Computed values

Crystal & Functional & Shortest adsorbate-to-substrate C–Mo bond distance [Å] & Shortest adsorbate-to-substrate H–Mo bond distance [Å] & Longest C-C bond length in the adsorbate [Å] & Intra-adsorbate C–H bond length [Å] \\
\hline
cyclo[C(CH2CH3)CH2CH2CHCHCH]* on Mo(321) & rev-vdW-DF2 & 2.22 & 2.06 & 1.54 & 1.15 \\